Calculations on a sheet of WSSe (two layers, turned 180°, S over Se) with vdW-DF-cx (remark: doubtful) yield an E_vac − E_CBM of 3.39 eV. With WC, we obtain for monoclinic CdMg3S4 (Cm, no. 8) a calculated band-gap energy of 2.59 eV. Calculations on CsRbSn2Br6 (P4/mmm) (1 + 1 superlattice) with PBE yield a heat of formation of -1.31 eV/atom. With PBEsol, we obtain for monoclinic Co2CuPt (P2/m, no. 10) a magnetic moment of 0.93 μB/atom. In experiments on Se2W (P63/mmc), the band gap is 1.2 eV (indirect). Calculations on 2H-Se2W with PBE+D3(BJ) yield a calculated band-gap energy of 0.87 eV. Calculations on monoclinic HfSe2Te2Zr (Pm, no. 6) with PBE+D3(BJ) yield a volume of 26.5 Å^3/atom. With PBE, we obtain for trigonal Cd2MnNiS4 (P3m1, no. 156) (m/n superlattice, m = 2, n = 2) a ρ of 4.323 g/cm^3, an average nearest-neighbor distance of 2.388 Å, a lattice constant a of 3.980 Å, a unit-cell parameter c of 26.14 Å, a mean Ni–neighbor distance (4 nearest neighbors) of 2.321 Å and a mean Mn–neighbor distance (4 nearest neighbors) of 2.421 Å. With HSEsol, we obtain for a 2D sheet of SeTeZr (180°-twisted bilayer, Te-on-Zr stacking) (remark: doubtful) a VBM depth below vacuum of 5.77 eV. Calculations on a 2D sheet of AlCdInS4 (parallel-stacked bilayer with S directly above non-interfacial S) with HSE06@PBE yield a calculated minimum direct band gap of 1.845 eV. With PBE, we obtain for RbNbO3 (P4mm) (remark: doubtful) a hole effective mass (harmonic mean over directions) of 1.655 m0. With revPBE, we obtain for orthorhombic CoFeNiPd (Pmmm, no. 47) a calculated band-gap energy of 0.00 eV. Calculations on Janus SSeSn (P3m1, no. 156) with PBEsol+D3(BJ) yield an elastic stiffness coefficient c44 of 15.27 GPa and a Voigt-Reuss-Hill Poisson ratio ν_VRH of 0.268. With PBE, we obtain for hexagonal Al5W (P6322, no. 182) (remark: doubtful: it includes the strain energy of another functional's geometry) a heat of formation of -0.16 eV/atom. With PBE+D3(BJ), we obtain for a sheet of TaSe2 (two layers, parallel, Se over Se) a N(E) within ~0.2 eV of EF of 0.803 states/eV per atom and a bilayer E_bind per unit area of 0.380 J m⁻². With PET-OMat-S (machine-learned potential), we obtain for Sc2In2AlGaN6 (Cm) (1 + 1 superlattice) a polycrystalline shear modulus in the Voigt-Reuss-Hill approximation of 62.75 GPa, an aggregate Young's modulus Y (VRH) of 164.1 GPa and a highest phonon frequency at q = 0 for the cell used in the calculation of 658.4 cm⁻¹. With rev-vdW-DF2, we obtain for NbSSe (R3m) a heat of formation of -1.08 eV/atom. With PBEsol, we obtain for half-Heusler PdSnZr an electron effective mass m* of 0.52 m0. Calculations on Mg3Zn3S4Se2 (R3) (1 + 1 superlattice) with PET-MAD-S 1.6 (machine-learned potential) yield a polycrystalline shear modulus in the Voigt-Reuss-Hill approximation of 23.87 GPa, an aggregate Young's modulus Y (VRH) of 63.37 GPa, an elastic stiffness coefficient c11 of 96.35 GPa, an elastic stiffness coefficient c12 of 47.02 GPa, an elastic stiffness coefficient c13 of 39.57 GPa and an elastic stiffness coefficient c33 of 105.2 GPa. Calculations on HfTiPd2Cd2Zn2 (Pmm2) (1 + 1 superlattice) with PBEsol yield a ρ of 9.929 g/cm^3, an average nearest-neighbor distance of 2.731 Å, a lattice constant a of 3.204 Å, a cell parameter along the b axis of 4.598 Å, a unit-cell parameter c of 9.021 Å and a mean Ti–neighbor distance (12 nearest neighbors) of 2.884 Å. With PBE, we obtain for rhombohedral Co2Fe2Ni2PdPt (R3m, no. 160) (m/n superlattice, m = 2, n = 2) a volume of 12.7 Å^3/atom. With PBEsol, we obtain for rhombohedral AlBi2O6Sc (R3, no. 146) (m/n superlattice, m = 1, n = 1) (remark: doubtful) a hole effective mass (harmonic mean over directions) of 1.998 m0. Calculations on tetragonal AgNaSe (P4/nmm, no. 129) with PBEsol yield a volume of 21.2 Å^3/atom. Calculations on HfSnO4 (P21/c) with PW91 yield a hole effective mass (harmonic mean over directions) of 1.764 m0. With MACE-MPA-0 (machine-learned potential), we obtain for Hf4Pt2AlGa (Pmmm) (2 + 2 superlattice) a volume of 18.3 Å^3/atom.